Computed values

MoSi2-type Ti₂Pd (I4/mmm), point defect Au_Pd, 1/9 substitution; r2SCAN; a 3.108 Å; lattice parameter c 9.963 Å; average distance from the dopant site to its 8 nearest neighbors 2.759 Å; lattice volume change on a per-atom basis 0.697 %
Ti₂AgAl₃ (P3m1); PET-OMat-S (machine-learned potential); frequency of the lowest Γ-point optical mode (negative values denote imaginary frequencies) 47.63 cm^-1